Computed values

| compound | space group | method | Pekar factor 1/ε∞ − 1/ε_0 for hot-carrier cooling |
|---|---|---|---|
| BaAg2Se2 | P-3m1 | r2SCAN+rVV10 | 0.0640 |
| Rb2Pt3Se4 | Fmmm | r2SCAN+rVV10 | 0.0456 |